r²SCAN+rVV10 with HSE06 band edges run on single-layer HfS2 on a TaN(100) electrode (remark: this method failed a lab check: a barrier's change between two contacts, against spectra) finished: n-type SBH = 0.264 eV, p-type SBH = 1.79 eV